Calculated properties

According to LAK on r²SCAN geometries, β-Ga2O3 (C2/m) with Pb on 4.17% of the Ga sites (1.6×10²¹ cm⁻³) (periodic array of neutral dopants, site beside 6 O, at the undoped r2SCAN lattice, site symmetry m, no spin-orbit coupling) (remark: not checked against measurements; another form is close in energy, and other methods may prefer it) has a theoretical gap between the doped cell's filled and empty bands (at the sampled k-points) of 0.247 eV.